DFT results

wurtzite AlN [P63mc], C on N's site next to Ga on Al's site, charge +1, spin 1, about C1 symmetry, nucleus: N with 3 Al at 1.89 to 1.90 Å and 1 Ga at 1.94 Å, 3.11 Å from the atom with the most spin; PBEsol on HSE06 geometries; a_iso(¹⁴N) 1.39 MHz; axial part b of the ¹⁴N hyperfine interaction (A∥ = a_iso + 2b) 2.24 MHz; ¹⁴N nuclear quadrupole coupling constant 1.44 MHz; site spin magnetisation (Voronoi-cell integration) 0.085 electrons
wurtzite gallium nitride, Li_Ga-O_N associate, charge 0, spin 1/2, about Cs symmetry, nucleus: N with 3 Ga at 1.94 Å, with the most spin; DD-PBE0 on HSE06 geometries; a_iso(¹⁴N) 25.7 MHz; axial part b of the ¹⁴N hyperfine interaction (A∥ = a_iso + 2b) 34.8 MHz; ¹⁴N nuclear quadrupole coupling constant 4.07 MHz; site spin magnetisation (Voronoi-cell integration) 0.746 electrons